Calculated properties

- Pb17BiTi6O36 in Cm: r²SCAN+rVV10 smallest separation ΔE_min to the next band for near-edge hole states 0.03 eV, splitting between the spin-up and spin-down valence band maxima 0.00 eV
- CaMg2Mn2(CN2)5 in C2/m, #12: r²SCAN+rVV10 smallest separation ΔE_min to the next band for near-edge hole states 0.00 eV, smallest principal effective mass of holes 0.78 mₑ, effective hole mass m_h* along the direction of largest mass 15.96 mₑ, splitting between the spin-up and spin-down valence band maxima 0.00 eV, energy separation between the highest and second-highest valence bands at the VBM k-point 0.02 eV
- BaSrCoUO6 in P-1, #2: r²SCAN+U smallest separation ΔE_min to the next band for near-edge hole states 0.00 eV, splitting between the spin-up and spin-down valence band maxima 0.00 eV
- LiBiTiO4 in P2_1/c, #14: r²SCAN+rVV10 smallest separation ΔE_min to the next band for near-edge hole states 0.00 eV, smallest principal effective mass of holes 1.60 mₑ, effective hole mass m_h* along the direction of largest mass 18.8 mₑ, splitting between the spin-up and spin-down valence band maxima 0.00 eV, energy separation between the highest and second-highest valence bands at the VBM k-point 0.00 eV